{"formula": "orthorhombic ordered MgS0.2Se0.8", "sg": "Immm, #71", "xc": "HSE06", "remark": "doubtful: it includes the strain energy of another functional's geometry", "formation energy per atom [eV/atom]": -1.43}
{"formula": "orthorhombic ordered Sr0.5Ca0.5PtGa2", "sg": "Amm2, #38", "xc": "PBEsol", "formation energy per atom [eV/atom]": -0.76}
{"formula": "MgY3C", "sg": "Pm-3m", "xc": "vdW-DF-cx", "formation energy per atom [eV/atom]": -0.27}
{"formula": "tetragonal LaCuNiP2", "sg": "I-4m2, #119", "xc": "MACE-MPA-0 (machine-learned potential)", "formation energy per atom [eV/atom]": -0.87}
{"formula": "orthorhombic In5GaP6", "sg": "C222, #21", "xc": "PET-MAD-S 1.6 (machine-learned potential)", "formation energy per atom [eV/atom]": -0.39}
{"formula": "rhombohedral ordered Rb0.5K0.5H", "sg": "R3m, #160", "xc": "vdW-DF", "formation energy per atom [eV/atom]": -0.39}
{"formula": "hexagonal LuZrCu2Ga2", "sg": "P-6m2, #187", "xc": "PBEsol", "formation energy per atom [eV/atom]": -0.50}
{"formula": "monoclinic ordered Sr3As0.5P1.5", "sg": "Cm, #8", "xc": "PBEsol+D3", "remark": "doubtful: it includes the strain energy of another functional's geometry", "formation energy per atom [eV/atom]": -1.11}
{"formula": "orthorhombic YPt2Cu3", "sg": "Imm2, #44", "xc": "PBEsol", "formation energy per atom [eV/atom]": -0.53}
{"formula": "monoclinic CuAlSeTe", "sg": "Cc, #9", "xc": "SG4", "formation energy per atom [eV/atom]": -0.39}
{"formula": "cubic Cs2PdH6", "sg": "Fm-3m, #225", "xc": "r2SCAN+SOC", "remark": "doubtful: it includes the strain energy of another functional's geometry", "formation energy per atom [eV/atom]": -0.29}
{"formula": "cubic TiNbRu2", "sg": "Fm-3m, #225", "xc": "LDA", "formation energy per atom [eV/atom]": -0.46}
{"formula": "monoclinic SrSb3", "sg": "C2/m, #12", "xc": "r2SCAN+D3(BJ)", "formation energy per atom [eV/atom]": -0.54}
{"formula": "WRh2", "sg": "Cmcm", "xc": "SevenNet-0 (machine-learned potential)", "formation energy per atom [eV/atom]": -0.34}
{"formula": "rhombohedral ordered CdS0.4Se0.2Te0.4", "sg": "R3m, #160", "xc": "PBEsol", "formation energy per atom [eV/atom]": -0.49}
{"formula": "tetragonal Al2SbBi", "sg": "I-42d, #122", "xc": "MACE-MPA-0 (machine-learned potential)", "formation energy per atom [eV/atom]": -0.05}